First-principles data

When La1 N2 Sb1 Y1 (#107) is calculated with LDA, the electronic DOS in a window of about ±0.2 eV centered on the Fermi energy is 0.760 states/eV per atom.
We ran PBEsol on Al5 Ir4 Rh1 (#123) (remark: without LO-TO splitting) and found that its maximum zone-center phonon frequency (no LO-TO splitting) is 445 cm-1.